Computed values

crystal	case	method	remark	initial-state Ga 1s binding-energy shift (relative to its element's mean in the defect-free film) [eV]	initial-state Ga 1s binding-energy shift (relative to the same atom without the defect) [eV]
amorphous form of InGaZnO₄	Ga atom (bonded to 5 O; 3.33 Å from the defect) at an O vacancy holding two H (charge +2; as one H on metal and a hydroxyl; the missing O was bonded to 1 In, 1 Ga and 1 Zn; nearest metals Zn at 1.9 Å, Ga at 2.0 Å, In at 2.5 Å, Ga at 2.7 Å and Ga at 3.1 Å)	r²SCAN	not checked against measurements; a learned potential made the glass; without the cell's charged background, about 0.2 eV higher per unit of positive charge; with the core hole its sign may differ	-0.07	0.02